Calculated properties

Q: What does HSE06 give for Ag3Te6BrCl2 [P1]?
A: The volume is 30.2 Å³/atom.

Task: estimate the PBEsol result for Nb2MoAl12 [Cm] (+0.5% uniaxial strain along [010]).
Answer: volume 16.5 Å³/atom

Q: What does rev-vdW-DF2 give for C16H22Br6F2As2Sn [P-1, triclinic] (remark: doubtful: the cell isn't fully relaxed)?
A: The volume is 13.8 Å³/atom.

Task: estimate the PET-OMat-S (machine-learned potential) result for HfTiW2C3 [Cm, monoclinic].
Answer: volume 12.1 Å³/atom